Computed values

Within r2SCAN meta-GGA, the (001) surface of Nb2Pt3 [Immm] (7.1 Å film) is found to have a ⟨d_NN⟩ of 2.779 Å, an extent of the slab's atomic coordinates along the surface normal of 5.706 Å and a min. internuclear distance of 2.774 Å.